[rev-vdW-DF2] clean (10-10) facet of GaN, ordered monolayer of the sulfonic acid C18H38O3S (R-SO3H → RSO3* + H*, R = octadecyl, H* on a surface anion), grafting density 4.06 molecules/nm², 2 per simulation cell (remark: this kind of calculation missed its lab check; such changes were mostly too negative): Φ_coated − Φ_uncoated (step in E_vac at zero band bending) = -0.10 eV